{"compound": "calcium cyanamide (CaCN2)", "space_group": "R-3m", "system": "(11-20) slab, 5.6 Å film", "method": "LDA", "electron affinity [eV]": 1.47}
{"compound": "6H-cadmium iodide", "space_group": "P-3m1", "system": "two-dimensional structure, 3 layers", "method": "HSE06+D3(BJ)", "electron affinity [eV]": 3.74}
{"compound": "Sc2AlN3", "space_group": "I4/mmm", "system": "(110) surface, 8.8 Å film", "method": "PBE", "electron affinity [eV]": 2.83}
{"compound": "beta-silicon nitride (0001) surface", "system": "7.3 Å film", "experiment": "Si3N4 (amorphous): electron affinity 2 eV", "method": "revPBE+D3(BJ)", "electron affinity [eV]": 3.67}
{"compound": "TiGe2O6", "space_group": "C2", "system": "(001) surface, 11.6 Å film", "method": "HSEsol", "electron affinity [eV]": 4.34}
{"compound": "InSbSe3", "system": "two-dimensional structure", "method": "vdW-DF-cx", "remark": "doubtful", "electron affinity [eV]": 5.16}
{"compound": "monoclinic hafnium oxide (010) surface", "space_group": "P21/c", "system": "5.2 Å film", "experiment": "HfO2 (phase not stated): electron affinity 2.5 eV", "method": "PBE", "electron affinity [eV]": 2.00}
{"compound": "Si", "space_group": "C2/m", "system": "(001) surface, 11.1 Å film, hydrogen-capped", "method": "PBE", "electron affinity [eV]": 3.91}
{"compound": "ordered Bi2S0.5Se2.5", "space_group": "C2/m", "system": "two-dimensional structure, 2 layers", "method": "r²SCAN+D4", "electron affinity [eV]": 5.04}
{"compound": "CuPt-ordered InGaP2", "space_group": "R3m", "system": "(11-20) surface, 4.0 Å film", "method": "HSE06@PBE", "electron affinity [eV]": 3.40}
{"compound": "magnesium silicon nitride (MgSiN2)", "system": "(110) thin film, about 10 Å thick (on the ordered crystal's own axes), with Be for the outermost Mg", "method": "HSE06@PBE", "electron affinity [eV]": 3.04}
{"compound": "InO3Sc (11-20) surface", "space_group": "R3c", "system": "10.7 Å film", "method": "SCAN", "electron affinity [eV]": 3.91}
{"compound": "CuInSSe (010) surface", "space_group": "Cc", "system": "8.1 Å film", "method": "PBE", "electron affinity [eV]": 4.41}
{"compound": "SnSiGe2", "space_group": "Pmn21", "system": "(100) surface, 4.1 Å film, hydrogen-capped", "method": "PBE", "electron affinity [eV]": 3.04}
{"compound": "Bi5SbSeTe8", "system": "two-dimensional structure", "method": "PBEsol", "electron affinity [eV]": 4.53}
{"compound": "thallium fluoride-II", "system": "two-dimensional structure, 1 layer", "method": "rev-vdW-DF2", "electron affinity [eV]": 2.32}